First-principles data

With PBEsol ΔSCF on HSE06 geometries, we obtain for a Si atom (bonded to 1 H at 1.49 Å, 2 Si at 2.35 to 2.36 Å and 1 Ge at 2.40 Å; bonded to the added H; 1.5 Å into the Si0.75Ge0.25 from the Si0.75Ge0.25/SiO2 interface at the channel's upper face) at a Si vacancy with added H (charge 0; spin moment 1 μB; 2.7 Å into the Si0.75Ge0.25 from the Si0.75Ge0.25/SiO2 interface at the channel's upper face) in a stack of HfO2/SiO2 on Si0.75Ge0.25(001) strained to Si (remark: atoms' shifts narrowly missed their lab check; one small model of the interface; the alloy is an ordered stand-in; the frozen core made Si's shifts 12% too large in test molecules) an initial-state part of the Si 2p shift (relative to the same atom without the defect) of -0.26 eV and a final-state (screening) part of the Si 2p shift (relative to the same atom without the defect) of 0.14 eV.